Simulation summary

Q: What does LDA give for a slab cut parallel to the (100) plane of intermetallic YNi2Zn4 (about 10 Å thick (on the ordered crystal's own axes), with Hg for the outermost Zn) (remark: doubtful)?
A: The density of states N(E) averaged over approximately EF ± 0.2 eV is 0.676 states/eV per atom.

Task: estimate the HSE06 result for intermetallic CaYZn4 in Immm, no. 71.
Answer: density of states N(E) averaged over approximately EF ± 0.2 eV 0.443 states/eV per atom